Calculated properties

crystal & symmetry & functional & energy of formation [eV per atom] \\
\hline
KVOF₃ & #12 & r2SCAN+U & -3.00 \\
C₆H₆ClN₅ & #4 & r2SCAN+rVV10 & -0.03 \\
NbNi12Ga3 & P4/mmm & r²SCAN & -0.29 \\
calcium rhodium arsenide Ca₃Rh₂As₃ & #63 & r²SCAN & -1.03 \\
lanthanum scandium silicide LaScSi₃ & #63 & r²SCAN & -0.72 \\
CdZn₄Te₄Se & #44 & r2SCAN+rVV10 & -0.58 \\
intermetallic La₂CoNiSn₄ & #38 & r²SCAN & -0.61 \\
lithium scandium tantalum sulfide Li₄Sc₃TaS₈ & #166 & r²SCAN & -1.79 \\
intermetallic Nb₆WGa & #200 & r²SCAN & -0.15 \\
rubidium neodymium terbium oxide Rb₃Nd₂TbO₆ & #12 & r²SCAN & -2.84 \\
zinc indium chloride ZnInCl₃ & #9 & r2SCAN+rVV10 & -1.24 \\
C10H9FN2O4 & P-1 & r2SCAN+rVV10 & -0.27 \\
intermetallic CaRhGa₅ & #123 & r²SCAN & -0.48 \\
intermetallic Hf₂ZrIn & #139 & r²SCAN & -0.21 \\
C₁₈H₂₀N₂O₁₄S₂ & #2 & r2SCAN+rVV10 & -0.56 \\
MnSnTeO6 & P321 & r2SCAN+U & -1.69 \\
WNiPd & Cmcm & r²SCAN & -0.02 \\
CsYP₂Se₄S₃ & #5 & r2SCAN+rVV10 & -0.93 \\
intermetallic Sc₅Ag₄Ga & #123 & r²SCAN & -0.35 \\
sodium copper sulfide Na₃Cu₄S₄ & #55 & r²SCAN & -0.76 \\
erbium rhodium boride ErRhB₄ & #55 & r²SCAN & -0.70 \\
intermetallic ZnGaAl & #12 & r²SCAN & 0.06 \\
intermetallic Zr₆InBi₂ & #189 & r²SCAN & -0.39 \\
RbNa2AcI6 & R3 & r2SCAN+rVV10 & -1.62 \\